Task: estimate the HSE result for GdO3N (No. 67).
Answer: theoretical band gap 3.7 eV

Q: What does r2SCAN+rVV10, against HSE06's band edges give for an Ag substitutional on Zn (AgZn) in ZnMgTe2 (No. 115)?
A: The defect's acceptor level, above the valence-band top is 0.54 eV and the defect's deepest level, from the nearer band edge is 0.54 eV.

Q: What does r²SCAN give for Ga4LaCa2 (No. 71)?
A: The shear modulus is 37 GPa and the Young's modulus is 89 GPa.

Task: estimate the r²SCAN result for DyTb (No. 187).
Answer: density 8.25 g/cm³ and states at Fermi level 1.19 per eV per atom

Task: estimate the HSE06+D3 result for CdSr2As2 (No. 36).
Answer: formation energy -1.1 eV/atom

Q: What does r²SCAN give for In8Ag4Rb (No. 139)?
A: The bulk modulus is 50 GPa.

Task: estimate the r²SCAN result for Ga3Ca2 (No. 63).
Answer: bulk modulus 45 GPa

Q: What does r2SCAN+rVV10 give for LaYO2(O2) (Cm)?
A: The magnetic moment is 0.0 μB/atom.